Computed values

DFT-PBEsol predicts that triclinic Ni6Cu2Sn4BiSb in P1 has a ΔE_f of -0.1 eV/atom.
DFT-PBEsol predicts that tetragonal Ti8Fe6CoIr in I4/mmm has a lowest ω_opt(Γ) (< 0 if imaginary) of 80.92 1/cm.
hybrid DFT (HSE06) gives monoclinic Ir2Rh3Pt2 in C2/m a ΔE_f of 0.0 eV/atom.
DFT (LDA) gives brookite (titanium(IV) oxide) (+4.5% shear strain between [010] and [001]) a directionally averaged hole effective mass (harmonic mean) of 1.535 m0. In experiments on unstrained TiO2 (anatase, I41/amd), the hole mass is 0.8 m_e.